First-principles data

formula & symmetry & system & functional & refractive index at 193 nm, if that lies below the direct gap & birefringence at 193 nm, if that lies below the direct gap \\
\hline
HfSiO4 & I41/amd & gap: HSE06, wavelength: 193, thickness: 500 & r2SCAN with independent particles and HSE06's gap, at 193 nm & 2.16 & 0.052 \\